crystal  symmetry  theory  computed band gap [eV]
TiNF  I41md  HSE06  3.03